Calculated properties

compound, system, method, "lowest diagonal component of the elastic dipole tensor in its principal axes, for charge state -1 and a Fermi level at the valence band edge (positive if it swells the crystal) [eV]", median eigenvalue of Pij for q = -1 and EF = Ev (positive = lattice expansion) [eV], "highest principal component of the elastic dipole tensor, P_max (charge state -1, Fermi level at the valence band maximum, positive for expansion of the host) [eV]"
diamond (carbon), "Sn_C-Mg_C associate, most stable configuration of each charge state", DD-r2SCAN, 29.0, 73.9, 108.7